According to GGA-PBEsol, Mg₂Zn₃Al (space group No. 166) ((0001) in-plane biaxial strain of +1.6%) has a density of electronic states g(E) within roughly 0.2 eV on either side of the Fermi level of 0.334 states/eV per atom, a strain energy per atom of 3.259 meV atom⁻¹ and a direction-averaged in-plane stress σ_ip (positive for tension) of 1.667 GPa.
At the GW (G0W0 from r²SCAN) level, Na₂YBiTe₄ (space group No. 10) ((100) in-plane biaxial strain of -1%) shows a calculated minimum direct band gap of 2.352 eV.
At the GGA-PBEsol level, NbMoGe₂ (space group No. 156) shows an electrical resistivity at 300 K of 41.1 micro-ohm cm.
At the LDA level, GaAl₂BAs₄ (space group No. 156) shows a bulk modulus of 84 GPa.